| crystal | symmetry | system | method | E_f [eV per atom] | experimental value |
|---|---|---|---|---|---|
| orthorhombic Li2 Pt3 S4 | No. 71 | - | r²SCAN+rVV10 | -0.68 | - |
| monoclinic Ac2 Mn1 O6 V1 | No. 12 | - | r²SCAN+U | -3.13 | - |
| YFe4Ge2 | P42/mnm | no spin | DFT-r2SCAN | 0.09 | - |
| tetragonal B4 Th1 | No. 127 | - | DFT-r2SCAN | -0.65 | formation enthalpy = -52 kcal/mol (tetragonal, D1e type, 298 K) |
| NH4FeCl4 | I41/a | - | r²SCAN+rVV10 | -0.90 | - |
| orthorhombic Au2 Ga9 Y3 | No. 71 | - | DFT-r2SCAN | -0.59 | - |
| tetragonal Ba2 Cs1 Ga1 Te4 | No. 121 | - | DFT-r2SCAN | -1.39 | - |
| cubic Co4 Li1 Mg1 | No. 216 | - | DFT-r2SCAN | 0.10 | - |
| cubic F6 K1 Li1 Si1 | No. 216 | - | DFT-PBE | -3.09 | - |
| LiAlSi2N4 | Pc | - | DFT-PBE | -1.18 | - |
| monoclinic Ag2 Fe1 Ge1 Se4 | No. 7 | - | DFT-r2SCAN | -0.28 | Ag2 Fe1 Ge1 Se4 (phase not stated): formation enthalpy = -228.7 kJ/mol, or -0.2963 eV/atom (298 K, first of two phase regions, EMF of galvanic cells) |
| RbNi4Si2 | R-3m | no spin | DFT-r2SCAN | -0.26 | - |
| cubic C6 Cs2 Fe1 Li1 N6 | No. 225 | - | DFT-r2SCAN | -0.20 | - |
| rhombohedral Fe2 Na1 O6 Tl1 | No. 146 | - | r²SCAN+U | -1.25 | - |
| rhombohedral Ag1 S2 Sc1 | No. 166 | - | DFT-r2SCAN | -1.40 | - |
| tetragonal Al2 K1 Na1 S4 | No. 97 | - | HSEsol | -1.35 | - |